DFT results

| Formula | System | Theory | Remark | Dissociation energy at 0 K [eV] |
|---|---|---|---|---|
| removal of one hydrogen atom from an isolated InHF₂ molecule to leave InF₂ | - | CCSD(T)//ωB97X-D3(BJ) | not checked against measurements | 2.95 |
| removal of one iodine atom from an isolated MoO₂ClI molecule to leave MoO₂Cl | - | CCSD(T)//ωB97X-D3(BJ) | not checked against measurements; some of this molecule's thresholds have a large triples correction | 2.85 |
| removal of one hydrogen atom from an isolated AcOH molecule to leave OAc | parent molecule: acetic acid | PBE0-D3(BJ)//ωB97X-D3(BJ) | not checked against measurements | 4.42 |
| removal of one chlorine atom from an isolated ZrCl(OH)₂ molecule to leave Zr(OH)₂ | - | B2GP-PLYP-D3(BJ)//ωB97X-D3(BJ) | not checked against measurements; a ground state's spin is unsure | 5.49 |
| gas-phase dissociation SiMe3Cl → SiMe2Cl + CH3 | - | PBE0-D3(BJ)//ωB97X-D3(BJ) | not checked against measurements | 3.81 |
| gas-phase dissociation Bi(OtBu)3 → Bi(OtBu)2 + OtBu | - | PBE0-D3(BJ)//ωB97X-D3(BJ) | not checked against measurements | 2.71 |
| gas-phase dissociation SiHMe(OEt)2 → SiH(OEt)2 + CH3 | - | B2GP-PLYP-D3(BJ)//ωB97X-D3(BJ) | not checked against measurements | 3.95 |
| gas-phase dissociation GeCl3(StBu) → GeCl3 + StBu | - | B2GP-PLYP-D3(BJ)//ωB97X-D3(BJ) | not checked against measurements | 3.14 |
| removal of one bromine atom from an isolated SnCl₃Br molecule to leave SnCl₃ | - | ωB97M-V//ωB97X-D3(BJ) | not checked against measurements | 2.95 |
| the gas-phase dissociation TiCpBr → TiBr + Cp | - | ωB97M-V//ωB97X-D3(BJ) | not checked against measurements | 4.63 |
| gas-phase dissociation Te(SiMe3)Cl → Te(SiMe3) + Cl | - | CCSD(T)//ωB97X-D3(BJ) | not checked against measurements | 2.56 |
| removal of one hydrogen atom from an isolated SeHI molecule to leave SeI | - | PBE0-D3(BJ)//ωB97X-D3(BJ) | not checked against measurements | 2.84 |
| the gas-phase dissociation GeH2(PH3) → GeH2 + PH3 | - | B2GP-PLYP-D3(BJ)//ωB97X-D3(BJ) | not checked against measurements | 0.89 |
| Ir(CO)₄ → Ir(CO)₃ + CO (gas phase) | - | B2GP-PLYP-D3(BJ)//ωB97X-D3(BJ) | not checked against measurements | 1.43 |
| the gas-phase dissociation BBrI → BI + Br | - | ωB97M-V//ωB97X-D3(BJ) | not checked against measurements | 2.81 |
| the gas-phase dissociation SiHClBrI → SiHClBr + I | - | PBE0-D3(BJ)//ωB97X-D3(BJ) | not checked against measurements | 3.07 |
| gas-phase dissociation InH2(NMe2) → InH2 + NMe2 | - | B2GP-PLYP-D3(BJ)//ωB97X-D3(BJ) | not checked against measurements | 2.78 |
| the gas-phase dissociation NbOCl2 → NbOCl + Cl | - | ωB97M-V//ωB97X-D3(BJ) | not checked against measurements | 4.81 |
| gas-phase dissociation Ni(acac) → Ni + acac | acac: acetylacetonato | ωB97M-V//ωB97X-D3(BJ) | not checked against measurements | 4.04 |
| gas-phase dissociation WOCl4(OMe2) → WOCl3(OMe2) + Cl | - | ωB97M-V//ωB97X-D3(BJ) | not checked against measurements | 2.45 |
| gas-phase dissociation SnCl2(SMe2) → SnCl2 + Me2S | - | B2GP-PLYP-D3(BJ)//ωB97X-D3(BJ) | not checked against measurements | 0.92 |
| removal of one hydrogen atom from an isolated MoHF molecule to leave MoF | - | CCSD(T)//ωB97X-D3(BJ) | not checked against measurements | 2.56 |
| removal of one bromine atom from an isolated SiFBrI₂ molecule to leave SiFI₂ | - | B2GP-PLYP-D3(BJ)//ωB97X-D3(BJ) | not checked against measurements | 3.74 |
| the gas-phase dissociation InH2(SiMe3) → InH2 + SiMe3 | - | CCSD(T)//ωB97X-D3(BJ) | not checked against measurements | 2.70 |